Relaxed structures from a DFT study of the solute Mg on the (110) surface of Mo (Im-3m); unreconstructed, with the step along [1-11], on the vicinal (5 4 -1) surface with terraces 11.5 Å wide, one Mg per 8.1 Å of step

They can include metastable forms, forms that only their symmetry keeps from distorting, and reference structures, such as a clean host or a free molecule. Many lattices were held, and may come from another functional.

A slab (1 Mg and 68 Mo atoms), relaxed in PBEsol with the first 33 atoms held:
69
Lattice="8.1268 0 0 0 11.7039 0 0 0 24.6" pbc="T T F"
Mo 0.903 7.524 5.491
Mo 3.612 7.524 5.491
Mo 6.321 7.524 5.491
Mo 1.806 10.032 5.973
Mo 4.515 10.032 5.973
Mo 7.224 10.032 5.973
Mo 0 0.836 6.456
Mo 2.709 0.836 6.456
Mo 5.418 0.836 6.456
Mo 0.903 3.344 6.939
Mo 3.612 3.344 6.939
Mo 6.321 3.344 6.939
Mo 1.806 5.852 7.421
Mo 4.515 5.852 7.421
Mo 7.224 5.852 7.421
Mo 0 8.36 7.904
Mo 2.709 8.36 7.904
Mo 5.418 8.36 7.904
Mo 0.903 10.868 8.387
Mo 3.612 10.868 8.387
Mo 6.321 10.868 8.387
Mo 1.806 1.672 8.869
Mo 4.515 1.672 8.869
Mo 7.224 1.672 8.869
Mo 0 4.18 9.352
Mo 2.709 4.18 9.352
Mo 5.418 4.18 9.352
Mo 0.903 6.688 9.835
Mo 3.612 6.688 9.835
Mo 6.321 6.688 9.835
Mo 1.806 9.196 10.317
Mo 4.515 9.196 10.317
Mo 7.224 9.196 10.317
Mo 0.002 0.002 10.795
Mo 2.708 0.009 10.793
Mo 5.419 0.001 10.789
Mo 0.889 2.522 11.26
Mo 3.592 2.517 11.261
Mo 6.308 2.512 11.264
Mo 1.774 5.048 11.775
Mo 4.487 5.043 11.777
Mo 7.193 5.04 11.778
Mo 2.673 7.543 12.268
Mo 5.375 7.541 12.252
Mo 8.086 7.539 12.267
Mo 0.901 10.042 12.731
Mo 3.609 10.039 12.711
Mo 6.339 10.045 12.759
Mo 1.786 0.827 13.233
Mo 4.514 0.842 13.192
Mo 7.22 0.838 13.211
Mo 5.389 3.347 13.678
Mo 2.687 3.367 13.673
Mo 8.106 3.366 13.678
Mo 0.905 5.877 14.206
Mo 3.604 5.891 14.207
Mo 6.324 5.865 14.198
Mo 7.205 8.284 14.54
Mo 1.818 8.408 14.568
Mo 4.531 8.375 14.57
Mo 5.312 10.86 15.046
Mo 2.807 10.934 15.052
Mo 6.343 1.646 15.488
Mo 3.634 1.68 15.528
Mo 0.985 1.774 15.52
Mg 8.123 10.8 15.556
Mo 1.78 4.141 15.932
Mo 4.509 4.097 15.892
Mo 7.229 4.115 15.906

A slab (1 Mg and 68 Mo atoms), relaxed in PBEsol with the first 33 atoms held:
69
Lattice="8.1268 0 0 0 11.7039 0 0 0 24.6" pbc="T T F"
Mo 0.903 7.524 5.491
Mo 3.612 7.524 5.491
Mo 6.321 7.524 5.491
Mo 1.806 10.032 5.973
Mo 4.515 10.032 5.973
Mo 7.224 10.032 5.973
Mo 0 0.836 6.456
Mo 2.709 0.836 6.456
Mo 5.418 0.836 6.456
Mo 0.903 3.344 6.939
Mo 3.612 3.344 6.939
Mo 6.321 3.344 6.939
Mo 1.806 5.852 7.421
Mo 4.515 5.852 7.421
Mo 7.224 5.852 7.421
Mo 0 8.36 7.904
Mo 2.709 8.36 7.904
Mo 5.418 8.36 7.904
Mo 0.903 10.868 8.387
Mo 3.612 10.868 8.387
Mo 6.321 10.868 8.387
Mo 1.806 1.672 8.869
Mo 4.515 1.672 8.869
Mo 7.224 1.672 8.869
Mo 0 4.18 9.352
Mo 2.709 4.18 9.352
Mo 5.418 4.18 9.352
Mo 0.903 6.688 9.835
Mo 3.612 6.688 9.835
Mo 6.321 6.688 9.835
Mo 1.806 9.196 10.317
Mo 4.515 9.196 10.317
Mo 7.224 9.196 10.317
Mo 0 0.008 10.793
Mo 2.71 0.008 10.786
Mo 5.424 0.007 10.789
Mo 0.884 2.531 11.258
Mo 3.596 2.525 11.263
Mo 6.299 2.531 11.26
Mo 1.771 5.045 11.768
Mo 4.472 5.042 11.778
Mo 7.199 5.056 11.798
Mo 2.663 7.529 12.291
Mo 5.377 7.539 12.266
Mo 8.086 7.551 12.259
Mo 3.612 10.044 12.708
Mo 6.314 10.03 12.722
Mo 0.905 10.054 12.726
Mo 1.81 0.844 13.203
Mo 4.517 0.837 13.2
Mo 7.228 0.856 13.208
Mo 2.657 3.375 13.692
Mo 5.383 3.354 13.682
Mo 8.088 3.364 13.696
Mo 3.655 5.875 14.229
Mo 6.218 5.881 14.199
Mg 0.854 5.964 14.441
Mo 4.531 8.403 14.594
Mo 7.218 8.405 14.56
Mo 1.886 8.531 14.589
Mo 5.4 10.888 15.031
Mo 8.1 10.916 15.046
Mo 2.687 10.893 15.073
Mo 0.97 1.641 15.547
Mo 3.658 1.645 15.512
Mo 6.372 1.68 15.522
Mo 4.509 4.045 15.946
Mo 7.189 4.072 15.91
Mo 1.87 3.913 15.998

A slab (1 Mg and 68 Mo atoms), relaxed in PBEsol with the first 33 atoms held:
69
Lattice="8.1268 0 0 0 11.7039 0 0 0 24.6" pbc="T T F"
Mo 0.903 7.524 5.491
Mo 3.612 7.524 5.491
Mo 6.321 7.524 5.491
Mo 1.806 10.032 5.973
Mo 4.515 10.032 5.973
Mo 7.224 10.032 5.973
Mo 0 0.836 6.456
Mo 2.709 0.836 6.456
Mo 5.418 0.836 6.456
Mo 0.903 3.344 6.939
Mo 3.612 3.344 6.939
Mo 6.321 3.344 6.939
Mo 1.806 5.852 7.421
Mo 4.515 5.852 7.421
Mo 7.224 5.852 7.421
Mo 0 8.36 7.904
Mo 2.709 8.36 7.904
Mo 5.418 8.36 7.904
Mo 0.903 10.868 8.387
Mo 3.612 10.868 8.387
Mo 6.321 10.868 8.387
Mo 1.806 1.672 8.869
Mo 4.515 1.672 8.869
Mo 7.224 1.672 8.869
Mo 0 4.18 9.352
Mo 2.709 4.18 9.352
Mo 5.418 4.18 9.352
Mo 0.903 6.688 9.835
Mo 3.612 6.688 9.835
Mo 6.321 6.688 9.835
Mo 1.806 9.196 10.317
Mo 4.515 9.196 10.317
Mo 7.224 9.196 10.317
Mo 2.703 0.008 10.798
Mo 5.407 0.012 10.795
Mo 8.124 0.002 10.79
Mo 0.88 2.523 11.268
Mo 3.579 2.531 11.28
Mo 6.3 2.528 11.267
Mo 1.769 5.044 11.786
Mo 7.188 5.043 11.774
Mo 4.48 5.054 11.775
Mo 2.677 7.541 12.269
Mo 5.377 7.538 12.27
Mo 8.098 7.54 12.265
Mo 0.893 10.034 12.727
Mo 3.601 10.037 12.728
Mo 6.314 10.032 12.733
Mo 1.793 0.838 13.216
Mo 4.506 0.831 13.206
Mo 7.214 0.832 13.202
Mo 2.692 3.348 13.685
Mo 5.391 3.351 13.669
Mo 8.126 3.363 13.716
Mo 3.598 5.835 14.221
Mo 0.868 5.901 14.172
Mo 6.316 5.896 14.19
Mo 1.815 8.373 14.576
Mo 4.532 8.379 14.566
Mo 7.234 8.377 14.585
Mo 2.707 10.882 15.03
Mo 0.004 10.889 15.054
Mo 5.416 10.892 15.051
Mo 0.867 1.608 15.506
Mo 6.327 1.644 15.502
Mo 3.609 1.716 15.507
Mo 4.652 4.123 15.896
Mo 7.141 4.081 15.889
Mg 1.853 4.239 16.326

A slab (1 Mg and 69 Mo atoms), relaxed in PBEsol with the first 33 atoms held:
70
Lattice="8.1268 0 0 0 11.7039 0 0 0 24.6" pbc="T T F"
Mo 0.903 7.524 5.491
Mo 3.612 7.524 5.491
Mo 6.321 7.524 5.491
Mo 1.806 10.032 5.973
Mo 4.515 10.032 5.973
Mo 7.224 10.032 5.973
Mo 0 0.836 6.456
Mo 2.709 0.836 6.456
Mo 5.418 0.836 6.456
Mo 0.903 3.344 6.939
Mo 3.612 3.344 6.939
Mo 6.321 3.344 6.939
Mo 1.806 5.852 7.421
Mo 4.515 5.852 7.421
Mo 7.224 5.852 7.421
Mo 0 8.36 7.904
Mo 2.709 8.36 7.904
Mo 5.418 8.36 7.904
Mo 0.903 10.868 8.387
Mo 3.612 10.868 8.387
Mo 6.321 10.868 8.387
Mo 1.806 1.672 8.869
Mo 4.515 1.672 8.869
Mo 7.224 1.672 8.869
Mo 0 4.18 9.352
Mo 2.709 4.18 9.352
Mo 5.418 4.18 9.352
Mo 0.903 6.688 9.835
Mo 3.612 6.688 9.835
Mo 6.321 6.688 9.835
Mo 1.806 9.196 10.317
Mo 4.515 9.196 10.317
Mo 7.224 9.196 10.317
Mo 2.707 0.006 10.796
Mo 5.413 0.007 10.796
Mo 8.121 0.006 10.796
Mo 0.88 2.528 11.265
Mo 3.587 2.529 11.266
Mo 6.295 2.53 11.269
Mo 1.763 5.047 11.786
Mo 4.481 5.046 11.788
Mo 7.192 5.053 11.798
Mo 2.672 7.545 12.263
Mo 8.091 7.549 12.271
Mo 5.388 7.55 12.264
Mo 0.886 10.047 12.722
Mo 3.603 10.043 12.732
Mo 6.306 10.032 12.736
Mo 1.801 0.837 13.212
Mo 4.51 0.838 13.214
Mo 7.217 0.837 13.212
Mo 5.394 3.35 13.69
Mo 2.672 3.353 13.695
Mo 8.089 3.356 13.695
Mo 3.63 5.869 14.186
Mo 6.333 5.883 14.223
Mo 0.905 5.888 14.261
Mo 1.808 8.411 14.571
Mo 4.523 8.373 14.601
Mo 7.232 8.372 14.593
Mo 2.714 10.885 15.069
Mo 5.408 10.892 15.057
Mo 8.118 10.894 15.051
Mo 0.913 1.647 15.514
Mo 3.628 1.671 15.518
Mo 6.329 1.684 15.515
Mo 1.801 4.08 15.939
Mo 7.215 4.117 15.932
Mo 4.494 4.151 15.936
Mg 2.741 6.726 16.677

A slab (1 Mg and 69 Mo atoms), relaxed in PBEsol with the first 33 atoms held:
70
Lattice="8.1268 0 0 0 11.7039 0 0 0 24.6" pbc="T T F"
Mo 0.903 7.524 5.491
Mo 3.612 7.524 5.491
Mo 6.321 7.524 5.491
Mo 1.806 10.032 5.973
Mo 4.515 10.032 5.973
Mo 7.224 10.032 5.973
Mo 0 0.836 6.456
Mo 2.709 0.836 6.456
Mo 5.418 0.836 6.456
Mo 0.903 3.344 6.939
Mo 3.612 3.344 6.939
Mo 6.321 3.344 6.939
Mo 1.806 5.852 7.421
Mo 4.515 5.852 7.421
Mo 7.224 5.852 7.421
Mo 0 8.36 7.904
Mo 2.709 8.36 7.904
Mo 5.418 8.36 7.904
Mo 0.903 10.868 8.387
Mo 3.612 10.868 8.387
Mo 6.321 10.868 8.387
Mo 1.806 1.672 8.869
Mo 4.515 1.672 8.869
Mo 7.224 1.672 8.869
Mo 0 4.18 9.352
Mo 2.709 4.18 9.352
Mo 5.418 4.18 9.352
Mo 0.903 6.688 9.835
Mo 3.612 6.688 9.835
Mo 6.321 6.688 9.835
Mo 1.806 9.196 10.317
Mo 4.515 9.196 10.317
Mo 7.224 9.196 10.317
Mo 2.708 0.007 10.795
Mo 5.416 0.005 10.794
Mo 8.126 0.005 10.796
Mo 0.881 2.527 11.264
Mo 3.589 2.53 11.26
Mo 6.297 2.529 11.261
Mo 1.765 5.051 11.792
Mo 4.477 5.053 11.793
Mo 7.186 5.052 11.79
Mo 2.682 7.543 12.262
Mo 8.086 7.542 12.264
Mo 5.39 7.551 12.276
Mo 0.893 10.039 12.724
Mo 3.611 10.044 12.725
Mo 6.3 10.038 12.725
Mo 4.502 0.835 13.213
Mo 7.212 0.846 13.203
Mo 1.805 0.853 13.209
Mo 2.671 3.359 13.692
Mo 5.379 3.355 13.692
Mo 8.089 3.361 13.694
Mo 0.897 5.881 14.227
Mo 3.611 5.884 14.219
Mo 6.321 5.881 14.231
Mo 1.832 8.378 14.551
Mo 4.536 8.388 14.594
Mo 7.235 8.38 14.61
Mo 8.092 10.908 15.041
Mo 2.703 10.9 15.093
Mo 5.396 10.884 15.081
Mo 0.94 1.669 15.529
Mo 3.634 1.667 15.53
Mo 6.338 1.666 15.507
Mo 1.801 4.102 15.92
Mo 4.517 4.106 15.917
Mo 7.213 4.102 15.926
Mg 0.937 9.241 17.03
